{"compound": "La3Mg2Pd3In", "space_group": "Ama2", "method": "r²SCAN", "calculated band gap [eV]": 0.00}